* amorphous InGaZnO4 (cooled at 270 K/ps), O atom (bonded to 1 In, 1 Ga and 2 Zn; 3.03 Å from the defect) at an O vacancy (charge +2; the missing O was bonded to 1 In and 3 Zn; nearest metals Zn at 1.9 Å, Zn at 2.1 Å, In at 2.6 Å, Zn at 2.9 Å and Ga at 3.3 Å): r²SCAN (remark: not checked against measurements; a learned potential made the glass; includes a lasting rearrangement of the glass; without the cell's charged background, about 0.2 eV higher per unit of positive charge; with the core hole its sign may differ) initial-state O 1s binding energy relative to the average for oxygen in the defect-free film 0.47 eV, initial-state chemical shift of the O 1s XPS binding energy from the same atom's defect-free value -0.38 eV